Computed values

At the r²SCAN ΔSCF on r²SCAN+rVV10 geometries level, a C atom (in C12H33HfN4; bonded to 3 H and N; one of 4 alike) of reacted Hf(NEtMe)4 (turned into C12H33HfN4 (with H from the slab, on O)) on amorphous Al2O3 surface with OH at an areal density of 7.2 nm⁻² (surface coverage 0.45 nm⁻²) (remark: not checked against measurements; one small patch, and a learned potential made the glass; the surface is metastable, as it has a lower form; other products may be lower) shows a C 1s CLS referenced to C bonded to 3 H and N in free Hf(NMeEt)4, average of 4 like atoms of -0.16 eV, a ΔBE_initial(C 1s) vs. C bonded to 3 H and N in gas-phase Hf(NEtMe)4, 4-atom mean of 0.52 eV and a ΔE_FS for C 1s relative to C bonded to 3 H and N in gaseous Hf(NEtMe)4, mean of 4 such atoms of -0.68 eV.
At the binary-encounter-Bethe (BEB) theory on G0W0 levels//ωB97X-D3(BJ) level, gaseous FeO(OH)2 (name: dihydroxooxoiron) (remark: not checked against measurements) shows a total ionisation cross section σ_ion for 100 eV electrons of 9.12 Å², a total ionisation cross section σ_ion for 200 eV electrons of 8.16 Å², a total ionisation cross section σ_ion for 500 eV electrons of 5.34 Å² and a total ionisation cross section σ_ion for 1000 eV electrons of 3.40 Å².
According to HSE06 hybrid DFT, a titanium interstitial defect in cubic scandium oxide (space group #206) (μ_i = μ_i(pure element) for every species) (remark: a lower state may be missing; a hybrid suits this metal reservoir poorly; not checked against measurements) has a defect formation energy of the 0 charge state for E_F at the valence band edge of 3.98 eV and a defect formation energy of the -1 charge state for E_F at the valence band edge of 9.44 eV.
At the DD-RSH-CAM level, platinum incorporated on the tantalum sublattice in ferroelectric lithium tantalate (remark: spin-orbit coupling matters here, and is left out; less sure for a partly filled d or f shell; a charge may not be stable) shows a (2+/1+) thermodynamic transition level above the valence band edge of 2.19 eV, a (2+/1+) thermodynamic transition level below the conduction band edge of 4.35 eV, a (1+/0) thermodynamic transition level above the valence band edge of 2.25 eV, a donor ionization energy (1+/0) of 4.29 eV, an acceptor ionization energy (0/1-) of 2.37 eV and a (0/1-) thermodynamic transition level below the conduction band edge of 4.17 eV.
At the r²SCAN on HSE06 geometries level, tellurium incorporated on the phosphorus sublattice next to a hydrogen interstitial defect in GaP (gallium phosphide) (charge +1, spin 1/2, about Cs symmetry, nucleus: P with 4 Ga at 2.36 to 2.37 Å, 2.36 Å from the atom with the most spin, mean of 2 alike) (remark: this charge is never the stable one; the isotropic part lacks core polarization) shows a ³¹P Fermi contact hyperfine constant of 69.4 MHz and a ³¹P dipolar HFC A_dip (A∥ = A_iso + 2A_dip) of 11.1 MHz.
At the r²SCAN-D4//ωB97X-D3(BJ) level, gaseous FeF2(CO)4 (name: tetracarbonyldifluoroiron) (remark: not checked against measurements; a ground state's spin is unsure; this method's vertical and adiabatic electronic energies are in an impossible order, so at least one is poor; a species has a lower, looser form) shows a vertical ionisation energy (VIE) of 9.32 eV and an ionization energy (adiabatic) of 9.43 eV.
According to r2SCAN meta-GGA, the O atom (of those within 4 Å) whose 1s level changes most at an O vacancy (charge +2) in amorphous In-Zn oxide (In:Zn = 1:1) (remark: such values missed their lab check; a learned potential made the glass; some sites aren't minima in HSE06; some sites include a lasting rearrangement of the glass) has a mean magnitude of the ¹⁷O quadrupolar coupling constant C_Q over the 8 sites coordinated by 3 In and 1 Zn of 2.41 MHz and a mean magnitude of the ¹⁷O quadrupolar coupling constant C_Q over the 6 sites coordinated by 1 In and 3 Zn of 2.78 MHz.
According to r2SCAN meta-GGA, carbon on the silicon site next to nitrogen incorporated on the carbon sublattice in 4H-silicon carbide (space group #186) (ground-state configuration in each charge state) (remark: not checked against measurements) has a lowest eigenvalue of the elastic dipole tensor in charge state -1, with the Fermi level at the VBM (positive for lattice expansion) of -18.5 eV, a P_2 (principal elastic dipole components ordered P_1 ≤ P_2 ≤ P_3, positive = expansive), q = -1, E_F = E_VBM of -16.0 eV and a largest principal elastic dipole component, q = -1, Fermi level referenced to and set at the VBM (positive sign for lattice dilation) of 4.9 eV.
At the HSE06 ΔSCF on r²SCAN+rVV10 geometries level, a surface Y atom (bonded to 5 O, and to Cl of the adsorbate; 1.2 Å below the adsorbate-free surface's top heavy atom) beside reacted MoO2Cl2 (split into ClMoO2 (on O and Y) and Cl (on Y)) on (111) facet of Y2O3 in the bixbyite structure, hydroxylated to 3.1 bridging OH per nm² (surface coverage 0.52 nm⁻²) (remark: its lab check passed, but had no case like this; other products may be lower; less sure for a transition metal in a compound) shows a ΔBE(Y 3d5/2) vs. the substrate peak of 0.16 eV.
According to a collision-limit estimate on ωB97M(2)//PBE0-D3(BJ), the gas-phase reaction Zr(tBu)(OMe)3 → Zr(OMe)3 + tBu (remark: not checked against measurements) has a common logarithm of an upper bound on the high-pressure-limit rate constant in s⁻¹ at 300 °C of -2.7 and a common logarithm of an upper bound on the high-pressure-limit rate constant in s⁻¹ at 400 °C of 0.7.
According to DD-PBE0 on HSE06 geometries, arsenic incorporated on the nitrogen sublattice next to manganese incorporated on the gallium sublattice in GaN (gallium nitride) (charge 0, spin 2, about C3v symmetry, nucleus: Mn with 3 N at 1.99 to 2.00 Å and 1 As at 2.31 Å, part of the defect and with the most spin) (remark: transition-metal guests' couplings missed their lab check; the orbital term is left out, and may be large) has an isotropic ⁵⁵Mn HFC a_iso of -85.6 MHz and a dipolar part T of the ⁵⁵Mn hyperfine interaction (A∥ = a_iso + 2T) of -25.6 MHz.
According to TASK, oxygen vacancy near the a-ZrO2/a-SiO2 interface (interface 2, depth 0.6 Å into a-ZrO2, CN(Si) = 1, CN(Zr) = 2) (remark: one site in one model; one charge is only metastable; the defect moves or rebonds away from this site; a nearby site is lower; a lower state of another sort isn't counted; a lower structure may be missing; the same calculation in HSE06 missed its lab check) has a trap energy E_T − E_V for the +2/+1 transition, with respect to the a-ZrO2 valence band of 6.04 eV.